RPBE//r2SCAN+rVV10 run on SiO₂(101) surface (α-cristobalite) bearing 4.9 OH/nm² as single silanols, reaction O-SiH2(NEt2)* + OH → O-SiH(NEt2)(OH)* + H (ligand's substitution by a radical; following O-H* + SiH2(NEt2)2 → O-SiH2(NEt2)* + HNEt2; the grafted Si is bonded to one O of the surface), slab model with a 1.63 nm² lateral cell (remark: not checked against measurements; an electron probably moves on adsorption; the surface has already gained unpaired spins) finished: adsorption energy before reaction (negative if bound) = -1.85 eV
PBEsol on HSE06 geometries run on α-Al2O3 in R-3c, Se on O's site, charge +1, spin 1/2, about C2 symmetry, nucleus: O with 4 Al at 1.83 to 1.98 Å, 2.92 Å from the atom with the most spin, mean of 2 alike (remark: this charge is never the stable one) finished: isotropic ¹⁷O hyperfine coupling a = -2.51 MHz, axial ¹⁷O hyperfine coupling b (A∥ = a + 2b) = -2.32 MHz, quadrupole coupling eQVzz/h of ¹⁷O = -2.40 MHz, net spin on the atom (in its Voronoi cell) = 0.014 electrons
LAK + Landauer transport run on fcc Rh Σ5(001) twist GB with O solute, interstitial, 1.38 solute atoms/nm² (remark: the same calculation in r2SCAN missed its lab check on pure metals' clean boundaries; may not be converged) finished: specific resistance added to the clean boundary's = 0.011 fΩ m², specific resistance = 0.386 fΩ m², mean electron reflection probability = 48.1 %, Landauer conductance per area = 1.245 ×10¹⁵ S/m²
harmonic transition-state theory on optB88-vdW//rev-vdW-DF2 run on dissociation of adsorbed Al(CH₃)₃ into adsorbed Al(CH₃)₂ and CH₃ on the Al/Co-terminated CoAl(110) surface bearing 6.6 CO per nm², slab area 0.91 × 10⁻¹⁴ cm² per cell (remark: the same calculation in rev-vdW-DF2 missed its lab check on clean surfaces' barriers; the layer rearranges into a higher form than its reference, and a lower one may exist; no saddle, as the path falls straight to the products; DFT didn't follow the whole path) finished: log10 of the backward rate constant in s⁻¹ (300 °C, per site at unit coverages) = 2.6, log10 of the reaction probability per collision from the gas (300 °C, if the layer doesn't block it) = -1.8
TASK run on interstitial O near the interface of amorphous HfO2 on amorphous Al2O3, 4.4 Å into the amorphous HfO2 from interface 2, bonded to 1 Hf + 2 O at charge +2, bonded to 3 Hf at charge -2 (remark: one site in one model; the glass itself may hold the carrier; not converged with the cell's size; the same calculation in HSE06 missed its lab check) finished: transition level above valence band of amorphous HfO2 (0/-2) = 0.44 eV
rev-vdW-DF2 run on clean hexagonal La₂O₃(0001) slab, ordered monolayer of the thiol C6H6S (R-SH → RS* + H*, R = phenyl, H* on a surface anion) (remark: this kind of calculation missed its lab check; at one density or more, includes a rearrangement of the surface) finished: packing density with the lowest energy per molecule (out of 2.99, 3.74 and 4.99) = 3.74 molecules/nm²
HSE06 ΔSCF run on 4H-SiC(112̄0)/SiO₂ interface structure, Si atom (bonded to 1 H at 1.46 Å, 2 O at 1.63 to 1.64 Å and 1 C at 1.88 Å; 1.7 Å from the defect's centre; 0.7 Å into the amorphous SiO2 from the interface) at an O vacancy (charge +2; 1.7 Å into the amorphous SiO2 from the interface) in a stack (remark: atoms' shifts narrowly missed their lab check; one small model of the interface; a bond of the stack has broken; the frozen core made Si's shifts 12% too large in test molecules; includes this model's interface dipole) finished: core-level Si 2p binding-energy shift (relative to the mean line inside the 4H-SiC without the defect) = 2.21 eV
HSE06-D3(BJ)//r2SCAN+rVV10 run on Cl-covered Ge(001)-2×1, reaction BH3(g) + Cl* → BH2* + HCl(g) (exchange with a surface group; the two bonds swap partners) at a surface Ge atom, 2.56 nm² cell (remark: not checked against measurements) finished: adsorption energy before reaction (negative if bound) = -0.49 eV, reaction energy (from the separated reactants to the separated products) = 0.22 eV